Calculated properties

formula & system & method & remark & result \\
\hline
low-density a-InGaZnO$_4$ model with ρ = 4.75 g·cm⁻³ & O atom (bonded to 1 In, 2 Ga and 1 Zn; to 1 In and 2 Ga without the defect; 2.88 Å from the defect) at an O vacancy holding one H (charge +1; as H on metal; the missing O was bonded to 1 In and 2 Ga; nearest metals In at 2.0 Å, Ga at 2.7 Å, Ga at 2.9 Å, Zn at 3.2 Å and Zn at 3.3 Å) & HSE06 on r2SCAN geometries & such values missed their lab check; a learned potential made the glass; includes a lasting rearrangement of the glass & quadrupole coupling C_Q of ¹⁷O -3.83 MHz \\
amorphous SiO2 with 4.1 OH per nm² & O atom (in C4H10O2Si; bonded to C and Si; one of 2 alike) of the adsorbed product of the step O-H* + O-Si(OEt)3* → (O)2Si(OEt)2* + EtOH (earlier: Si(OEt)4 binds at O-H and loses OEt as EtOH), coverage 0.69 per nm² & r2SCAN+rVV10 & one small patch, and a learned potential made the glass; the surface is metastable, as it has a lower form; the product may have lower forms & bond length O-C 1.44 Å; bond length O-Si 1.61 Å; height above the adsorbate-free surface's top heavy atom 1.9 Å \\